Calculated properties

1. (110)-oriented Nb₅W₃ surface (P4/mmm), 11.4 Å film: MS-B86bl (remark: doubtful: it includes the strain energy of another functional's geometry) surface formation energy 2.66 J/m2
2. (010)-oriented RhPtGe₂ surface (Pmn2₁), 11.1 Å film: PET-OMat-S (machine-learned potential) surface formation energy 1.62 J/m2
3. (100)-oriented Zn₂SnSiAs₄ surface (I4̄2m), 5.7 Å film: PET-OMat-S (machine-learned potential) surface formation energy 0.60 J/m2
4. (110)-oriented TaMo₂ surface (P4/mmm), 6.7 Å film: hybrid DFT (HSE06) (remark: doubtful: it includes the strain energy of another functional's geometry) surface formation energy 3.33 J/m2
5. (100)-oriented TaFeSi surface (Pnma), 6.1 Å film: hybrid DFT (HSE06) (remark: doubtful: it includes the strain energy of another functional's geometry) surface formation energy 2.19 J/m2
6. (100)-oriented Zn₂CdTe₃ surface (Cmc2₁), 19.7 Å film: SG4 (remark: doubtful: it includes the strain energy of another functional's geometry) surface formation energy 0.24 J/m2
7. CuMoO4-III (P-1), (001) surface, 11.6 Å film: hybrid DFT (HSE06) (remark: not the ground state) surface formation energy 0.29 J/m2
8. (112̄0)-oriented Ag₅Cu₃ surface (R3m), 4.2 Å film: EAM (force field) surface formation energy 1.12 J/m2
9. (010)-oriented FeCo₃Pd₃ surface (Imm2), 3.5 Å film: PET-OMat-S (machine-learned potential) surface formation energy 1.91 J/m2
10. (110)-oriented MgBeSe₂ surface (I4̄2d), 8.0 Å film: DFT (LDA) (remark: doubtful: it includes the strain energy of another functional's geometry) surface formation energy 0.61 J/m2
11. (010)-oriented PdAu₄Al surface (Amm2), 6.0 Å film: hybrid DFT (HSE06) (remark: doubtful: it includes the strain energy of another functional's geometry) surface formation energy 1.10 J/m2
12. (001)-oriented U₂RuC₂ surface (I4/mmm), 6.2 Å film: DFT (PBEsol) surface formation energy 2.19 J/m2
13. (100)-oriented TaWMo₄ surface (Cmmm), 8.9 Å film: DFT (PBEsol) surface formation energy 3.17 J/m2
14. (010)-oriented RbTlCdSe₂ surface (C2/m), 6.6 Å film: DFT (PBEsol) surface formation energy 0.30 J/m2
15. (110)-oriented Ba₈Pt₃Pd₂ surface (C2/m), 7.6 Å film: hybrid DFT (HSE06) (remark: doubtful: it includes the strain energy of another functional's geometry) surface formation energy 0.40 J/m2
16. (001)-oriented Ca₃VN₃ surface (Cmcm), 10.0 Å film: DFT (PBEsol) surface formation energy 0.90 J/m2